First-principles data

formula	space group	functional	result
Ag$_{3}$Co$_{2}$La$_{8}$	C2/m, no. 12	r2SCAN meta-GGA	La 5d orbital occupancy per atom 2.3; centre of gravity of the occupied La 5d states with respect to the Fermi energy -1.38 eV; La 4f orbital occupancy per atom 0.2; centre of gravity of the occupied La 4f states with respect to the Fermi energy -1.32 eV; Co 3d orbital occupancy per atom 7.9; centre of gravity of the occupied Co 3d states with respect to the Fermi energy -1.72 eV
Ta₂TiZnBa₄O₁₂	P4/mmm, tetragonal	r2SCAN meta-GGA	d$_{NN}$(Ta–O) 1.93 angstrom; d$_{NN}$(Ti–O) 1.99 angstrom; d$_{NN}$(Zn–O) 2.10 angstrom; d$_{NN}$(Ba–O) 2.83 angstrom
CrNaKO$_{4}$	P3m1, no. 156	r2SCAN meta-GGA	basal-plane hole effective mass 4.5 mₑ; effective mass of holes in the c direction 11 mₑ
AmAg$_{3}$S$_{3}$	R-3, no. 148	r2SCAN meta-GGA	average volume per atom 22.0 Å³/atom
WTi$_{2}$MgPb$_{4}$O$_{12}$	I4/mmm, no. 139	r2SCAN meta-GGA	effective mass of electrons 0.79 mₑ
ZnAu$_{2}$SrSi	I-4m2, no. 119	r2SCAN meta-GGA	interband imaginary permittivity ε″ at 3 eV 7.5; interband imaginary permittivity ε″ at 5 eV 4.6
V$_{2}$OF$_{8}$	P2/c, no. 13	r2SCAN+rVV10	d$_{NN}$(V–O) 1.61 angstrom; d$_{NN}$(V–F) 1.69 angstrom
La$_{3}$PSe$_{2}$	Immm, no. 71	r2SCAN+rVV10	d$_{NN}$(La–P) 2.95 angstrom; d$_{NN}$(La–Se) 3.03 angstrom